DFT results

baddeleyite-type HfO2, Lu_Hf-V_O pair, on the O site with 3 Hf neighbours at a mean 2.08 Å, net spin 1 μB at charge 0 and 0 μB at charge -1 | DD-r2SCAN (remark: the host also self-traps holes; such values missed their lab check) | vertical photoluminescence energy for hole capture at charge -1 4.04 eV | Franck-Condon photoionization energy for hole release from charge 0 6.00 eV